Computed values

Q: What does RPBE + transition-state theory with a kT/h prefactor give for a Si dangling bond (backed by two N and one O) near the interface of SiO2 on Si3N4 (0.7 Å into the amorphous Si3N4 from interface 2, total charge 0, reaction: Si-H → bare Si + H on a nearby anion) (remark: one path at one site in one model; more than one step, with one saddle converged; not checked against measurements)?
A: The log10 of the zero-point-energy-corrected forward reaction frequency in Hz (s⁻¹) at 125 °C is -11.8, the log10 of the zero-point-energy-corrected forward reaction frequency in Hz (s⁻¹) at 400 °C is -1.5, the log10(k_rev/s⁻¹) with zero-point energy correction at 125 °C is -6.4 and the log10(k_rev/s⁻¹) with zero-point energy correction at 400 °C is 1.7.

Q: What does HSE06 + transition-state theory with a kT/h prefactor give for a Si dangling bond (backed by two Si and one Ge, a model of the Pb1 centre) near the interface of SiO2/Si0.5Ge0.5(001) strained to Si (1.0 Å into the Si0.5Ge0.5 from interface 1, total charge +1, reaction: Si-H + H in a bond of the channel → bare Si + H2) (remark: one path at one site in one model; the reactants have a lower arrangement; this method missed its lab check)?
A: The log10 of the zero-point-energy-corrected forward reaction frequency in Hz (s⁻¹) at 125 °C is 5.3 and the log10 of the zero-point-energy-corrected forward reaction frequency in Hz (s⁻¹) at 400 °C is 8.7.

Q: What does HISS + transition-state theory with a kT/h prefactor give for an O vacancy near the interface of Hf0.5Zr0.5O2/SiO2 on Si(001) (0.1 Å into the amorphous SiO2 from interface 2, the first interface of SiO2 with Hf0.5Zr0.5O2, total charge 0, reaction: the O vacancy + H2 → 2 H on its cations) (remark: one path at one site in one model; not checked against measurements)?
A: The log10 of the zero-point-energy-corrected forward reaction frequency in Hz (s⁻¹) at 125 °C is 7.1, the log10 of the zero-point-energy-corrected forward reaction frequency in Hz (s⁻¹) at 400 °C is 9.7, the log10(k_rev/s⁻¹) with zero-point energy correction at 125 °C is -22.3 and the log10(k_rev/s⁻¹) with zero-point energy correction at 400 °C is -7.7.

Task: estimate the r2SCAN + transition-state theory with a kT/h prefactor result for HfO2/Si(001) interface with a nearby oxygen vacancy (0.3 Å into the amorphous HfO2 from interface 1, the upper (001) face of Si against HfO2, total charge +1, reaction: H in the O vacancy → the vacancy + H on a nearby anion) (remark: one path at one site in one model; not checked against measurements).
Answer: log10 of the zero-point-energy-corrected forward reaction frequency in Hz (s⁻¹) at 125 °C -10.8, log10 of the zero-point-energy-corrected forward reaction frequency in Hz (s⁻¹) at 400 °C -0.9, log10(k_rev/s⁻¹) with zero-point energy correction at 125 °C -10.4 and log10(k_rev/s⁻¹) with zero-point energy correction at 400 °C -0.6

Task: estimate the HSE06 + transition-state theory with a kT/h prefactor result for a near-interface As dangling bond back-bonded to one Al, one Ga and one In in Al2O3/As-terminated In0.5Ga0.5As(001) (1.0 Å into the In0.5Ga0.5As from interface 2, the lower As-terminated (001) face of In0.5Ga0.5As against Al2O3, total charge 0, reaction: As-H → bare As + H in a nearby bond) (remark: one path at one site in one model; the bonds that change differ from those named; an end point may not be fully relaxed; more than one step, with one saddle converged; not checked against measurements).
Answer: log10 of the zero-point-energy-corrected forward reaction frequency in Hz (s⁻¹) at 125 °C -1.9 and log10 of the zero-point-energy-corrected forward reaction frequency in Hz (s⁻¹) at 400 °C 4.4

Q: What does HSE06 + transition-state theory with a kT/h prefactor give for an O vacancy near the interface of amorphous HfO2 on amorphous InGaZnO4 (6.7 Å into the amorphous InGaZnO4 from interface 2, total charge +2, reaction: H in the O vacancy + H on a nearby anion → the vacancy + H2) (remark: one path at one site in one model; the reactants have a lower arrangement; not checked against measurements)?
A: The log10 of the zero-point-energy-corrected forward reaction frequency in Hz (s⁻¹) at 125 °C is -1.7 and the log10 of the zero-point-energy-corrected forward reaction frequency in Hz (s⁻¹) at 400 °C is 4.5.

Q: What does HISS + transition-state theory with a kT/h prefactor give for a Ga dangling bond (backed by three N) near the interface of SiO2 on the polar faces of GaN (0.7 Å into the GaN from interface 1, the Ga face, (0001), of GaN against SiO2, total charge 0, reaction: Ga-H + H′2 → Ga-H′ + HH′) (remark: one path at one site in one model; an end point may not be fully relaxed; more than one step, with one saddle converged; not checked against measurements)?
A: The log10 of the zero-point-energy-corrected forward reaction frequency in Hz (s⁻¹) at 125 °C is 3.9 and the log10 of the zero-point-energy-corrected forward reaction frequency in Hz (s⁻¹) at 400 °C is 7.8.

Q: What does r2SCAN+rVV10 + transition-state theory with a kT/h prefactor give for a Si dangling bond with mixed back-bonding (two C, one N) near nitrided-SiO2-covered 4H-SiC(11-20) (0.6 Å into the 4H-SiC from interface 2, total charge 0, reaction: Si• + H2O → Si-OH + H) (remark: one path at one site in one model; the bonds that change differ from those named; an end point may not be fully relaxed; the reactants have a lower arrangement; not checked against measurements)?
A: The log10 of the zero-point-energy-corrected forward reaction frequency in Hz (s⁻¹) at 125 °C is 4.6 and the log10 of the zero-point-energy-corrected forward reaction frequency in Hz (s⁻¹) at 400 °C is 8.2.

Task: estimate the RPBE + transition-state theory with a kT/h prefactor result for a Si dangling bond (backed by three N) near the interface of Si3N4 on the polar faces of Al0.25Ga0.75N (1.0 Å into the amorphous Si3N4 from interface 2, the N face, (000-1), of Al0.25Ga0.75N against Si3N4, total charge 0, reaction: Si• + H2 → Si-H + H) (remark: one path at one site in one model; not checked against measurements).
Answer: log10 of the zero-point-energy-corrected forward reaction frequency in Hz (s⁻¹) at 125 °C 6.7 and log10 of the zero-point-energy-corrected forward reaction frequency in Hz (s⁻¹) at 400 °C 9.5

Q: What does r2SCAN+rVV10 + transition-state theory with a kT/h prefactor give for a dangling bond of N3≡Ga• type near the SiO2 interface with both polar faces of Al0.25Ga0.75N (0.6 Å into the Al0.25Ga0.75N from interface 1, the metal face, (0001), of Al0.25Ga0.75N against SiO2, total charge 0, reaction: Ga• + H2 → Ga-H + H) (remark: one path at one site in one model; the H2 is bound to the site; the released atom ends up bonded, not free; not checked against measurements)?
A: The log10 of the zero-point-energy-corrected forward reaction frequency in Hz (s⁻¹) at 125 °C is 2.5, the log10 of the zero-point-energy-corrected forward reaction frequency in Hz (s⁻¹) at 400 °C is 7.0, the log10(k_rev/s⁻¹) with zero-point energy correction at 125 °C is 5.4 and the log10(k_rev/s⁻¹) with zero-point energy correction at 400 °C is 8.7.

Q: What does r2SCAN + transition-state theory with a kT/h prefactor give for a regular Si-O bond near the interface of SiO2 on Si0.75Ge0.25(001) strained to Si (0.6 Å into the Si0.75Ge0.25 from interface 1, total charge 0, reaction: Si-O + H2O → Si-OH + H-O) (remark: one path at one site in one model; not checked against measurements)?
A: The log10 of the zero-point-energy-corrected forward reaction frequency in Hz (s⁻¹) at 125 °C is -6.0 and the log10 of the zero-point-energy-corrected forward reaction frequency in Hz (s⁻¹) at 400 °C is 2.0.

Q: What does r2SCAN + transition-state theory with a kT/h prefactor give for Al2O3/Si(001) interface with a nearby oxygen vacancy (0.2 Å into the amorphous Al2O3 from interface 1, the upper (001) face of Si against Al2O3, total charge +1, reaction: H in the O vacancy → the vacancy + H on a nearby anion) (remark: one path at one site in one model; more than one step, with one saddle converged; not checked against measurements)?
A: The log10 of the zero-point-energy-corrected forward reaction frequency in Hz (s⁻¹) at 125 °C is -9.2, the log10 of the zero-point-energy-corrected forward reaction frequency in Hz (s⁻¹) at 400 °C is 0.0, the log10(k_rev/s⁻¹) with zero-point energy correction at 125 °C is -5.9 and the log10(k_rev/s⁻¹) with zero-point energy correction at 400 °C is 2.0.

Q: What does HISS + transition-state theory with a kT/h prefactor give for a Si dangling bond back-bonded to three Si atoms near the Si2N2O/Si(001) interface (1.0 Å into the Si from interface 2, total charge 0, reaction: Si-H + H2O → Si-OH + H2) (remark: one path at one site in one model; not checked against measurements)?
A: The log10 of the zero-point-energy-corrected forward reaction frequency in Hz (s⁻¹) at 125 °C is -3.7, the log10 of the zero-point-energy-corrected forward reaction frequency in Hz (s⁻¹) at 400 °C is 3.3, the log10(k_rev/s⁻¹) with zero-point energy correction at 125 °C is -4.2 and the log10(k_rev/s⁻¹) with zero-point energy correction at 400 °C is 3.0.

Q: What does r2SCAN + transition-state theory with a kT/h prefactor give for oxygen vacancy near the a-HfO2/a-InGaZn4O7 interface (0.1 Å into the amorphous InGaZn4O7 from interface 2, total charge +1, reaction: H in the O vacancy → the vacancy + H on a nearby anion) (remark: one path at one site in one model; not checked against measurements)?
A: The log10 of the zero-point-energy-corrected forward reaction frequency in Hz (s⁻¹) at 125 °C is -11.7 and the log10 of the zero-point-energy-corrected forward reaction frequency in Hz (s⁻¹) at 400 °C is -1.4.

Q: What does r2SCAN + transition-state theory with a kT/h prefactor give for a Si dangling bond (backed by three Si, a model of the Pb1 centre) near the interface of Si(001)/Si4O5N2 interface (1.0 Å into the Si from interface 2, total charge 0, reaction: Si• + H2 → Si-H + H) (remark: one path at one site in one model; the released atom ends up bonded, not free; the same calculation in HSE06 missed its lab check)?
A: The log10 of the zero-point-energy-corrected forward reaction frequency in Hz (s⁻¹) at 125 °C is 2.6, the log10 of the zero-point-energy-corrected forward reaction frequency in Hz (s⁻¹) at 400 °C is 7.0, the log10(k_rev/s⁻¹) with zero-point energy correction at 125 °C is 8.2 and the log10(k_rev/s⁻¹) with zero-point energy correction at 400 °C is 10.4.

Task: estimate the r2SCAN+rVV10 + transition-state theory with a kT/h prefactor result for a Si dangling bond backed by two O and one Si near the SiO2/Si(110) interface (1.4 Å into the amorphous SiO2 from interface 1, total charge 0, reaction: Si• + H2 → Si-H + H) (remark: one path at one site in one model; the released atom ends up bonded, not free; the same calculation in HSE06 missed its lab check).
Answer: log10 of the zero-point-energy-corrected forward reaction frequency in Hz (s⁻¹) at 125 °C 3.8, log10 of the zero-point-energy-corrected forward reaction frequency in Hz (s⁻¹) at 400 °C 7.7, log10(k_rev/s⁻¹) with zero-point energy correction at 125 °C 4.8 and log10(k_rev/s⁻¹) with zero-point energy correction at 400 °C 8.3